Compound, Space group, Functional, Distance to the next valence band [eV]
Mg4CdS5, "P3m1, trigonal", DFT-r2SCAN, 0.00
Li2Ga7, "Cm, monoclinic", DFT-r2SCAN, 0.03
SmAgS2, P43212, DFT-r2SCAN, 0.00
La2S3, C2/m, r2SCAN+rVV10, 0.07
SrCuScSe3, "Pnma, orthorhombic", DFT-r2SCAN, 0.00
RbLi3Se2, "C2/m, monoclinic", DFT-r2SCAN, 0.08
MgAl6O10, Cm, DFT-r2SCAN, 0.74
Rb2TaSCl5, I4mm, r2SCAN+rVV10, 0.00